Calculated properties

ordered Ga0.8Al0.2P in I-4m2 by DD-r2SCANH => onset of strong absorption (10 per μm) 3.545 eV, reflectance at 589 nm 26.49 %, refractive index at 589 nm 3.121, extinction coefficient at 589 nm 0.000, extinction coefficient at 193 nm 2.922
tetragonal WO3 in P4/ncc, +1.5% uniaxial strain along [001], other dimensions held by TPSSh => onset of strong absorption (10 per μm) 2.648 eV, refractive index at 589 nm 2.811, refractive index at 193 nm 1.329, extinction coefficient at 193 nm 1.598; vs measured: unstrained WO3 (P21/c): refractive index 2.5 (single crystal, 298 K, mean of principal indices, modified Chaulnes method)